First-principles data

Formula & Symmetry & Method & Result \\
\hline
KAgPu$_2$Cl$_8$ & P2/m, No. 10 & r2SCAN+rVV10 & effective mass of electrons along the crystallographic b axis 32 m0 \\
UIrPt4 & F-43m & DFT (r2SCAN) & reflectance at 450 nm 62 %; reflectance at 550 nm 65 %; reflectance at 633 nm 64 %; reflectance at 650 nm 64 % \\